Within PBEsol+D3(BJ), a neutral vacant oxygen site (site 4 of 4) in Mg4Zn3O7 (C2/m, #12) (56-atom cell, from the pure elements) (remark: doubtful: it includes the strain energy of another functional's geometry) is found to have a defect formation enthalpy ΔH_f of 5.41 eV. Zinc at the indium position (next to 10 In and 2 Sn) in In3Sn (Cmmm, #65) (1 in 24) was studied in DFT-PBE (remark: doubtful), where its substitution energy E_sub equals 0.26 eV. The (001) face of Co4Cu (Immm, #71) (12.2 Å film) was studied in DFT-PBE, where its net magnetic moment μ equals 1.30 μB per atom. The (11-20) surface of Hf3ZrCN3 (R3m) (8.1 Å film) was studied in DFT (r2SCAN) (remark: doubtful: it includes the strain energy of another functional's geometry), where its E_surf equals 3.13 J/m2. Within HSE06@PBE, K2PdO2 (Immm, #71) is found to have a calculated lowest direct bandgap of 3.315 eV. Within DFT (r2SCAN), hafnium at the lanthanum position (site 1 of 2) in La3Al11 (Immm, #71) (16.7% Hf) is found to have an a-axis length of 4.452 Å, a lattice constant b of 9.875 Å, a c-axis lattice parameter of 12.91 Å, an average nearest-neighbor distance at the 16-coordinate dopant site of 3.341 Å and a relative change in volume per atom of -3.109 %. Within rSCAN, a neutral vacant zirconium site (site 2 of 2) in ordered Hf0.25Zr0.75O2 (Amm2, #38) (24-atom cell) is found to have a calculated maximum bandgap in the neighbourhood of the Fermi energy of 3.893 eV and a calculated HOMO-LUMO gap of 0.000 eV. Within DFT-PBEsol, HfSnS4 (Imma, #74) is found to have a m_h* (harmonic average over directions) of 0.320 m_0. Within DFT-PBE, titanium at the scandium position in C14 ScRu2 (8.33% Ti) is found to have an electronic density of states near the Fermi level (within about 0.4 eV) of 1.028 states/eV per atom. Within DFT (LDA), AlGaB3N2P3 (Cm, #8) is found to have an electronic density of states near the Fermi level (within about 0.4 eV) of 0.125 states/eV per atom. Within DFT-PBE, the (110) face of HfZrNbN3 (I4mm, #107) (8.9 Å film) (remark: doubtful: it includes the strain energy of another functional's geometry) is found to have an E_surf of 1.31 J/m2. Within DFT-PBE, the (11-20) surface of TiHfCN (R3m) (7.9 Å film) is found to have an average nearest-neighbor distance ⟨d_NN⟩ of 2.104 Å, a film thickness measured between the outermost atomic centers of 6.323 Å and a smallest interatomic separation of 2.011 Å.